DFT results

When the Ca_Ga defect in Al7GaN8 (Cm, no. 8) (alloy with ordered site occupancies) is calculated with r2SCAN, the unpaired-spin count for q = 0 is 1 and the unpaired-spin count for q = -1 is 0.0. We ran r2SCAN on the Br_P defect in Al3GaP4 (P-43m, no. 215) (alloy with ordered site occupancies) and found that its unpaired-spin count for q = +2 is 0.0, its unpaired-spin count for q = +1 is 1 and its unpaired-spin count for q = 0 is 0.0. We ran r2SCAN on the Ce_Si defect in GeSi3 (P-4m2, no. 115) (ordered alloy, Wyckoff position 2g with 2 Si and 2 Ge neighbors at an average distance of 2.38 Å) (remark: the spin is unsure) and found that its unpaired-spin count for q = +1 is 1, its unpaired-spin count for q = -1 is 1, its on-site magnetic moment of Ce in the +1 charge state, integrated over the PAW sphere is 0.91 μ_B and its on-site magnetic moment of Ce in the -1 charge state, integrated over the PAW sphere is 0.94 μ_B. We ran r2SCAN+rVV10 on the Br_Sb defect in zinc blende gallium(III) antimonide (F-43m, no. 216) and found that its unpaired-spin count for q = +2 is 0.0, its unpaired-spin count for q = +1 is 1, its unpaired-spin count for q = 0 is 0.0 and its on-site magnetic moment of Br in the +1 charge state, integrated over the PAW sphere is 0.06 μ_B.